First-principles data

formula	system	theory	remark	optical permittivity perpendicular to c	optical permittivity along c
Y-substituted wurtzite Al0.67Sc0.33N (12.5% cation-site substitution)	0 GPa, Al26Sc16Y6N48 quasirandom supercell, single configuration	r2SCAN+rVV10	this method missed its lab check	5.31	5.52
wurtzite AlN with Mg on 18.8% of the cation sites and compensating vacancies on 6.25% of the N sites	stress-free, one quasi-random Al39Mg9N45 cell	DFT-r2SCAN	the same calculation in r2SCAN+rVV10 missed its lab check	4.40	4.69
Sc-substituted wurtzite GaN (25% cation-site substitution)	(0001) film, +3% biaxial strain, one Ga36Sc12N48 SQS	r2SCAN+rVV10	this method missed its lab check	5.87	5.95
wurtzite AlN with Gd on 16.7% of the cation sites	(0001) film at +3% biaxial strain, one quasi-random Al40Gd8N48 cell	r2SCAN+rVV10	this method missed its lab check	4.90	5.00
Mg/Zr co-substituted wurtzite AlN with cation-site fractions of 8.33% Mg and 8.33% Zr	(0001) film, +1% biaxial strain, one Al40Mg4Zr4N48 SQS	r2SCAN+rVV10	this method missed its lab check	4.59	4.83
Mg/Ti co-substituted wurtzite AlN with cation-site fractions of 16.7% Mg and 16.7% Ti	(0001) film, -1% biaxial strain, one Al32Mg8Ti8N48 SQS	DFT-PBEsol	the same calculation in r2SCAN+rVV10 missed its lab check	5.39	5.76
Sr/Hf co-substituted wurtzite AlN with cation-site fractions of 4.17% Sr and 4.17% Hf	0 GPa, Al44Sr2Hf2N48 quasirandom supercell, single configuration	DFT-r2SCAN	the same calculation in r2SCAN+rVV10 missed its lab check	4.43	4.62
La-substituted wurtzite GaN (16.7% cation-site substitution)	(0001) film, +1% biaxial strain, one Ga40La8N48 SQS	r2SCAN+rVV10	this method missed its lab check	6.28	6.29
wurtzite AlN with Mg on 16.7% of the cation sites and Zr on 16.7% of the cation sites	stress-free, one quasi-random Al32Mg8Zr8N48 cell	DFT-HSE06	the same calculation in r2SCAN+rVV10 missed its lab check	4.73	4.93
wurtzite GaN with Mg on 12.5% of the cation sites and Si on 12.5% of the cation sites	stress-free, one quasi-random Ga36Mg6Si6N48 cell	DFT-PBEsol	the same calculation in r2SCAN+rVV10 missed its lab check	5.57	5.78
w-GaN with Be at 12.5% of the metal sites and charge-balancing vacancies at 4.17% of the N sites	0 GPa, Ga42Be6N46 quasirandom supercell, single configuration	DFT (LDA)	the same calculation in r2SCAN+rVV10 missed its lab check	5.63	5.76
w-Zn0.67Mg0.33O with Li at 4.17% of the metal sites and charge-balancing vacancies at 2.08% of the O sites	0 GPa, Zn30Mg16Li2O47 quasirandom supercell, single configuration	DFT-PBEsol	the same calculation in r2SCAN+rVV10 missed its lab check	4.00	4.09
wurtzite GaN with Mg on 4.17% of the cation sites and O on 4.17% of the anion sites	0 GPa, Ga46Mg2N46O2 quasirandom supercell, single configuration	r2SCAN+rVV10	this method missed its lab check	5.29	5.44
B/Y co-substituted wurtzite AlN with cation-site fractions of 8.33% B and 8.33% Y	0 GPa, Al40B4Y4N48 quasirandom supercell, single configuration	DFT-HSE06	the same calculation in r2SCAN+rVV10 missed its lab check	4.46	4.56
wurtzite GaN with La on 25% of the cation sites	stress-free, one quasi-random Ga36La12N48 cell	r2SCAN+rVV10	this method missed its lab check	6.55	6.59
Ca/Hf co-substituted wurtzite AlN with cation-site fractions of 16.7% Ca and 16.7% Hf	(0001) film, -3% biaxial strain, one Al32Ca8Hf8N48 SQS	DFT (LDA)	the same calculation in r2SCAN+rVV10 missed its lab check	5.41	5.58
Ca/Si co-substituted wurtzite AlN with cation-site fractions of 8.33% Ca and 8.33% Si	(0001) film, +2% biaxial strain, one Al40Ca4Si4N48 SQS	r2SCAN+rVV10	this method missed its lab check	4.41	4.54
B-substituted wurtzite GaN (25% cation-site substitution)	0 GPa, Ga36B12N48 quasirandom supercell, single configuration	DFT-HSE06	the same calculation in r2SCAN+rVV10 missed its lab check	5.06	5.26
Ca/Sn co-substituted wurtzite GaN with cation-site fractions of 12.5% Ca and 12.5% Sn	0 GPa, Ga36Ca6Sn6N48 quasirandom supercell, single configuration	DFT-r2SCAN	the same calculation in r2SCAN+rVV10 missed its lab check	5.88	6.04
Mg/Si co-substituted wurtzite Al0.75Sc0.25N with cation-site fractions of 8.33% Mg and 8.33% Si	0 GPa, Al28Sc12Si4Mg4N48 quasirandom supercell, single configuration	DFT-PBEsol	the same calculation in r2SCAN+rVV10 missed its lab check	5.24	5.53
Mg/Ta co-substituted wurtzite GaN with cation-site fractions of 33.3% Mg and 16.7% Ta	0 GPa, Ga24Mg16Ta8N48 quasirandom supercell, single configuration	r2SCAN+rVV10	this method missed its lab check	5.53	5.83
Mg/Zr co-substituted wurtzite AlN with cation-site fractions of 12.5% Mg and 12.5% Zr	0 GPa, Al36Mg6Zr6N48 quasirandom supercell, single configuration	DFT-HSE06	the same calculation in r2SCAN+rVV10 missed its lab check	4.58	4.81
wurtzite ZnO doped with La (12.5% of cation sites), charge-compensated by cation vacancies (6.25% of cation sites)	0 GPa, Zn39La6O48 quasirandom supercell, single configuration	DFT-r2SCAN	the same calculation in r2SCAN+rVV10 missed its lab check	4.16	4.23
wurtzite AlN with Y on 8.33% of the cation sites	(0001) film at 0% biaxial strain, one quasi-random Al44Y4N48 cell	DFT (LDA)	the same calculation in r2SCAN+rVV10 missed its lab check	4.76	4.95
Mg/Zr co-substituted wurtzite GaN with cation-site fractions of 16.7% Mg and 16.7% Zr	0 GPa, Ga32Mg8Zr8N48 quasirandom supercell, single configuration	DFT-r2SCAN	the same calculation in r2SCAN+rVV10 missed its lab check	5.72	5.89
Be/Hf co-substituted wurtzite AlN with cation-site fractions of 16.7% Be and 16.7% Hf	0 GPa, Al32Be8Hf8N48 quasirandom supercell, single configuration	r2SCAN+rVV10	this method missed its lab check	4.89	5.12
wurtzite AlN with Dy on 16.7% of the cation sites	stress-free, one quasi-random Al40Dy8N48 cell	DFT-HSE06	the same calculation in r2SCAN+rVV10 missed its lab check	4.61	4.75
Be/Hf co-substituted wurtzite GaN with cation-site fractions of 12.5% Be and 12.5% Hf	0 GPa, Ga36Be6Hf6N48 quasirandom supercell, single configuration	r2SCAN+rVV10	this method missed its lab check	5.64	5.86
In-substituted wurtzite Al0.67Sc0.33N (8.33% cation-site substitution)	0 GPa, Al28Sc16In4N48 quasirandom supercell, single configuration	r2SCAN+rVV10	this method missed its lab check	5.14	5.40
Gd-substituted wurtzite Ga0.75Sc0.25N (2.08% cation-site substitution)	0 GPa, Ga35Sc12GdN48 quasirandom supercell, single configuration	DFT (LDA)	the same calculation in r2SCAN+rVV10 missed its lab check	6.13	6.28
In-substituted wurtzite AlN (16.7% cation-site substitution)	(0001) film, -3% biaxial strain, one Al40In8N48 SQS	DFT-r2SCAN	the same calculation in r2SCAN+rVV10 missed its lab check	4.49	4.79
Dy-substituted wurtzite AlN (33.3% cation-site substitution)	0 GPa, Al32Dy16N48 quasirandom supercell, single configuration	DFT-PBEsol	the same calculation in r2SCAN+rVV10 missed its lab check	5.76	5.87